First-principles data

According to r²SCAN, WReB4 (Pmm2) has a bulk elastic modulus of 331 GPa.
At the r²SCAN level, the (010) surface of Lu₃LaTe₆ (C2/m, #12) shows a γ_surf of 0.40 J m⁻².
At the HSE level, CsGe₈H (P2₁/m, #11) shows a computed lowest direct bandgap of 0.69 eV.
At the GGA-PBEsol level, PdFe₃ (Fm3̄m, #225) shows a mean spin polarisation of the phonon-limited current of 95 %, a highest spin polarisation of the phonon-limited conductivity along any direction of 95 %, a magnitude of the mean spin polarization P of the phonon-limited conductivity of 95 % and an e-ph-limited resistivity at 300 K, minimised over current direction of 4.18 micro-ohm cm.
According to r2SCAN+rVV10, CaBi2O6 (P-31m) has a computed lowest direct bandgap of 1.82 eV.
According to r²SCAN, Nb₃Ti (Immm, #71) has a ρ(300 K) for 8 nm × 8 nm wire from r2SCAN of 39.7 micro-ohm cm.
According to r2SCAN+rVV10, Pt₃Te₂₆ (C2/m, #12) has a magnetic moment per atom of 0.00 μ_B/atom.
At the full matrix elements in PBEsol, on HSE06's bands level, MgSnN2 (R-3m) (carriers: electrons) shows a μ_n computed using full matrix elements of 1100 cm²/Vs.
According to r2SCAN+rVV10, for the best-conducting or the mean polarisation, rock-salt indium monotelluride has a photon energy at which the imaginary part of the interband dielectric function reaches 1 (highest-conductivity polarization or polarization average) of 1.74 eV and a first plasmon energy E_p (best-conducting or mean polarisation) of 1.64 eV.
According to r2SCAN+U+rVV10, Mg₇MnO₁₄As₂ (P3, #143) has a cell volume per atom of 10.7 Å³/atom.
According to optB86b-vdW, thallium(III) sulfide (Tl₂S₃) (P6₃mc, #186) has an E_form of -0.07 eV atom⁻¹.
At the r²SCAN level, Nb5Co4CuAl2Ge3 (I-4m2) shows a cell volume per atom of 15.5 Å³/atom.
According to G0W0 with spin-orbit coupling, VBeZnBO₆ (C2, #5) has a computed E_g of 4.66 eV.
According to r²SCAN, Ga₂YbN₂ (P6₃/mmc, #194) has an E_form of -0.76 eV atom⁻¹.
At the r²SCAN level, MoV₇Nb₃Ti (R3m, #160) shows an E_form of -0.05 eV atom⁻¹.
At the r²SCAN level, the (101̄4) surface of Pt₉Rb₁₀S₁₄ (R3m, #160) (remark: may be polar) shows a γ_surf of 0.36 J m⁻².
At the HSE level, MoW₆Te₁₄ (P6₃/m, #176) shows a computed E_g of 1.41 eV.
At the r²SCAN level, the (210) surface of Zn₂Ge₂AsP₃ (C2, #5) shows a γ_surf of 0.88 J m⁻².
At the r2SCAN+rVV10 level, AgCuLi₃NaSb₂ (Pmm2, #25) shows a cell volume per atom of 17.6 Å³/atom.
At the r2SCAN+U level, double perovskite OsFeCa₂O₆ shows a mass per unit volume of 6.16 g/cc and a decomposition energy (negative if stable) of -37 meV per atom.
At the r2SCAN+rVV10, from the Fermi surface level, BiScTe (P4/nmm) shows a mean plasma energy ħω_p of 4.82 eV.
According to r²SCAN, SrCuO3 (Pm-3m) has a shear modulus G of 75 GPa and an E-modulus of 192 GPa.
Experimentally, SmCsSiS4 (orthorhombic) has a density of 3.814 g/cm³ (single crystal, X-ray density). At the HSEsol level, SmCsSiS₄ (P2₁2₁2₁, #19) shows a mass per unit volume of 3.89 g/cc and a decomposition energy (negative if stable) of -51 meV per atom.
At the r2SCAN with spin-orbit coupling level, MoTa₂SnSe₃S₃ (P6₃, #173) shows an E_g (r2SCAN+SOC) of 0.62 eV.